First-principles data

| Compound | Case | Theory | Remark | Width of a shear domain wall (Frenkel-Kontorova model) [nm] |
|---|---|---|---|---|
| parallel bilayer GaSe sliding from the AbbA BccB to the AbbA CaaC configuration | -2% in-plane biaxial strain, sites labeled bottom to top, uppercase for anions and lowercase for cations | rev-vdW-DF2 | the same calculation in r2SCAN+rVV10 missed its lab check; sensitive to the choice of valence shells | 4.54 |
| antiparallel bilayer of PbCl$_{2}$ in the CdI$_{2}$ structure undergoing interlayer sliding from AbC AcB to AbC BaC stacking | stacking written from the bottom layer up, anion sites capitalized | optB86b-vdW | the same calculation in r2SCAN+rVV10 missed its lab check | 1.88 |
| antiparallel bilayer of Bi2Se3 sliding from AbCaB CbAcB to AbCaB AcBaC stacking | stacking written from the bottom layer up, anion sites capitalized | r2SCAN+rVV10 | this method missed its lab check | 3.66 |
| a parallel bilayer of WGe2N4 sliding from AbBcBbA BcCaCcB to AbBcBbA CaAbAaC stacking | sites lettered from the bottom, anions in capitals | optB86b-vdW | the same calculation in r2SCAN+rVV10 missed its lab check | 6.26 |
| a bilayer of MoSSe (S-Mo-Se from the bottom) on MoSSe (Se-Mo-S from the bottom) sliding from AbA BcB to AbA CaC stacking | under a vertical pressure of 1 GPa, sites lettered from the bottom, anions in capitals | DFT (LDA) | the same calculation in r2SCAN+rVV10 missed its lab check | 2.92 |
| In$_{2}$SeTe (GaSe structure) bilayer, layers ordered Te-In-In-Se then Se-In-In-Te going up, under AbbA BccB → AbbA CaaC sliding | stacking written from the bottom layer up, anion sites capitalized | optB86b-vdW | the same calculation in r2SCAN+rVV10 missed its lab check; sensitive to the choice of valence shells | 3.01 |